Computed values

Q: What does r²SCAN give for Na2LiBiO4 [P2/c, monoclinic]?
A: The weight fraction released as O2 in the first step is 2.0 %.

Q: What does r²SCAN give for ordered Cs0.5Na0.5O [Pmmn, orthorhombic]?
A: The weight fraction released as O2 in the first step is 4.3 %.

Q: What does r²SCAN give for Ba3Ag2O5 [Immm, orthorhombic]?
A: The weight fraction released as O2 in the first step is 1.1 %.

Task: estimate the r²SCAN result for Rb5TlO4 [Cmc21, orthorhombic].
Answer: weight fraction released as O2 in the first step 2.3 %

Q: What does r²SCAN give for LiNbO3-type PbZnO3 [R3c, rhombohedral]?
A: The weight fraction released as O2 in the first step is 3.3 %.

Q: What does r2SCAN+U give for barium manganate(V) (Ba3Mn2O8) [R-3m, rhombohedral]?
A: The weight fraction released as O2 in the first step is 1.6 %.

Q: What does r²SCAN give for silver(II) sulfate (AgSO4) [C2/c, monoclinic]?
A: The weight fraction released as O2 in the first step is 3.9 %.

Task: estimate the r2SCAN+U result for Li2LaNiO4 [I-42m, tetragonal].
Answer: weight fraction released as O2 in the first step 2.3 %